Computed values

Formula  Symmetry  System  Theory  Result
GaNaK2As2  Ibam  -  r2SCAN+rVV10  formation energy per atom -0.65 eV/atom
HoNaCs2Cl6  Fm-3m  -  r2SCAN and r2SCAN+rVV10  highest infrared-active longitudinal optical mode frequency 296 cm-1
NbCsN2  Fd-3m  conduction-band electrons  HSE06 + spin-orbit coupling  peak thermoelectric power factor per relaxation time at 300 K 5.2 ×10¹⁰ W/(m K² s); peak thermoelectric power factor per relaxation time at 600 K 20 ×10¹⁰ W/(m K² s); peak thermoelectric power factor per relaxation time at 900 K 45 ×10¹⁰ W/(m K² s)
CuHfSiAs  P4/nmm  -  r²SCAN  rms vibrational amplitude of hafnium in the c direction at 298 K 0.061 Å; square root of the mean-square displacement (MSD) of Hf along an axis normal to c at 298 K 0.060 Å; rms vibrational amplitude of copper in the c direction at 298 K 0.096 Å; square root of the mean-square displacement (MSD) of Cu along an axis normal to c at 298 K 0.090 Å; rms vibrational amplitude of silicon in the c direction at 298 K 0.067 Å; square root of the mean-square displacement (MSD) of Si along an axis normal to c at 298 K 0.069 Å